{"compound": "Cu at the Σ5 (001) twist grain boundary in bcc Mo", "system": "one solute atom per 0.99 nm²", "method": "DFT (PBEsol)", "remark": "only its sign in r2SCAN was checked against measurements", "change in Griffith work of interfacial separation per solute atom (Rice-Wang, negative if embrittling), solute at the energetically preferred site on either fracture surface [eV]": -0.90}
{"compound": "Ru impurity at the Sigma 11 (113) symmetric tilt boundary about [1-10] in fcc Cu", "system": "areal solute density 1/0.85 nm⁻²", "method": "DFT (PBEsol)", "remark": "only its sign in r2SCAN was checked against measurements", "Rice-Wang change in cleavage work per impurity atom (negative when embrittling), impurity left in place on cleavage [eV]": 0.96}